Computed values

HfZrO4 (space group #7), fluorine incorporated on the oxygen sublattice neighboring aluminum incorporated on the zirconium sublattice, polar orthorhombic phase, Hf and Zr in alternate (001) planes, charge -1, spin 1/2, on the O site with 1 Hf and 2 Zr at a mean 2.11 Å, about C1 symmetry, nucleus: Hf with 7 O at 2.05 to 2.28 Å, 3.29 Å from the atom with the most spin by PBEsol on HSE06 geometries (remark: hardly checked against measurements for such a metal; the isotropic part lacks core polarization) → isotropic ¹⁷⁷Hf hyperfine coupling a -4.76 MHz, axial ¹⁷⁷Hf hyperfine coupling b (A∥ = a + 2b) 4.24 MHz
amorphous indium gallium zinc oxide with an atomic ratio of In:Ga:Zn = 10:1:1, O atom (bonded to 3 In and 1 Zn; 3.76 Å from the defect) at interstitial H (charge -1; as H on metal; nearest metals Zn at 1.9 Å, Ga at 2.0 Å, In at 2.1 Å, In at 3.1 Å and In at 3.1 Å) by DFT (r2SCAN) (remark: not checked against measurements; a learned potential made the glass; usually not the lowest form at this charge; without the cell's charged background, about 0.2 eV higher per unit of positive charge; with the core hole its sign may differ) → initial-state O 1s binding-energy shift (relative to its element's mean in the defect-free film) 0.04 eV, initial-state O 1s binding-energy shift (relative to the same atom without the defect) 0.01 eV
an extra S atom in amorphous WN, in one cell, at the most stable site, with nearby atoms W 2.34, W 2.44, W 2.53 Å away, without zero-point energy by DFT (r2SCAN) (remark: not checked against measurements; a learned potential made the glass) → solution energy at the most stable site (per atom, from triplet S2 gas) -0.86 eV
cleavage of the Si–O bond by aqueous OH⁻ in the Si(OSiH3)F2-OSiH3 cluster model of SiO2, associative path, 1 extra explicit water, 1 M etchant by DLPNO-CCSD(T)/CBS//B3LYP-D4 plus ωB97M-V/SMD solvation (remark: this method missed its lab check; with so few waters the barrier may be far off) → Gibbs energy barrier at 25 °C (largest rise from the reactants or any minimum reached first) 63.3 kJ/mol, log10 of the Eyring rate per bond in s⁻¹ (25 °C, 1 mol/L of etchant) 1.7
monoclinic HfO2 (space group P21/c), N on O's site next to Zr on Hf's site, charge +2, spin 1/2, on the O site with 3 Hf at a mean 2.08 Å, about C1 symmetry, nucleus: Zr with 6 O at 2.04 to 2.28 Å and 1 N at 2.15 Å, part of the defect, 2.15 Å from the atom with the most spin by r²SCAN on HSE06 geometries → quadrupole coupling eQVzz/h of ⁹¹Zr 44.6 MHz, net spin on the atom (in its Voronoi cell) -0.008 electrons
gas-phase ligand-exchange reaction WBr5 + GeH4 → WHBr4 + GeH3Br by CCSD(T)//ωB97X-D3(BJ) (remark: not checked against measurements; strong spin-orbit coupling is left out) → reaction enthalpy at 298 K 8.4 kJ/mol
4H-SiC, iron incorporated on the silicon sublattice, Si(h) site, total magnetization 3 μ_B (q = +1) and 4 μ_B (q = 0) by r²SCAN + one-dimensional multiphonon theory with HSE06 coupling (remark: the spin is unsure; a lower electronic state was found; the carrier changes its orbital on the way; from an extrapolated curve; such values missed their lab check badly, and real capture can be far faster) → direct multiphonon capture cross-section at 300 K (hole capture at charge 0) 1.2e-14 cm²
the aqueous conversion of [Co(C3H4N2)2(OH)(H2O)2]⁺ (trigonal bipyramidal, quartet, ligand bound by 2 ring N, protonated at ring N ×2) to [Co(C3H4N2)2(OH)(H2O)]⁺ (tetrahedral, quartet, ligand bound by 2 ring N, protonated at ring N ×2), balanced by liquid water; ligand, in any protonation state: imidazole by PBE0-D3(BJ)/SMD//B3LYP-D4 with no outer waters (remark: not checked against measurements) → standard Gibbs energy change at 25 °C -13.0 kJ/mol
reaction N2H4* → 2 NH2* on Ru(0001) precovered with 1.3 cod per nm², 1.59 nm² cell, cod: 1,5-cyclooctadiene by harmonic transition-state theory on optB88-vdW//rev-vdW-DF2 (remark: the same calculation in rev-vdW-DF2 missed its lab check on clean surfaces' barriers) → log10 of the forward rate constant in s⁻¹ (200 °C) 11.7, log10 of the forward rate constant in s⁻¹ (300 °C) 12.0, log10 of the forward rate constant in s⁻¹ (400 °C) 12.2, log10 of the backward rate constant in s⁻¹ (300 °C, per site at unit coverages) -5.3
the aqueous cleavage of the Ge-F bond of Ge(OH)3-F by HF, 3 further explicit waters, etchant at 1 mol/L, associative path by B3LYP-D4/C-PCM (remark: this method missed its lab check) → Gibbs energy rise at 25 °C (between the two points that set ωB97M-V's barrier) 21.8 kJ/mol
the gas-phase abstraction CuI + SiCl3 → Cu + SiCl3I by transition-state theory with Eckart tunneling on CCSD(T)//ωB97X-D3(BJ) (remark: not checked against measurements; overstated, as the saddle lies below the reactants; its basis overbinds saddles with such heavy atoms, so the barrier is probably too low) → log10 of the rate constant in cm³ molecule⁻¹ s⁻¹ (100 °C, high-pressure limit) -10.2, log10 of the rate constant in cm³ molecule⁻¹ s⁻¹ (200 °C, high-pressure limit) -11.0, log10 of the rate constant in cm³ molecule⁻¹ s⁻¹ (300 °C, high-pressure limit) -11.6, log10 of the rate constant in cm³ molecule⁻¹ s⁻¹ (400 °C, high-pressure limit) -11.9
reaction Co(cyclo[C(CHCH3)CHCHCHCH])(EtCp)* → Co(EtCp)* + cyclo[C(CHCH3)CHCHCHCH]* on Si-terminated CoSi2(111) precovered with 16.1 Si per nm², supercell area of 1.49 nm² by rev-vdW-DF2 (remark: this method missed its lab check on clean surfaces' barriers; DFT didn't follow the whole path; the clean surface's cell may differ in width; the clean surface's value is doubtful) → energy of the transition state less that on the clean surface, both relative to the gas -0.28 eV